{"compound": "Si", "system": "H_i-Ga_Si, Cs-symmetric defect, net charge 0", "method": "PBEsol at r²SCAN's lattice", "bond length H-Si (at the defect, 64-site cell, one k-point) [Å]": 1.550}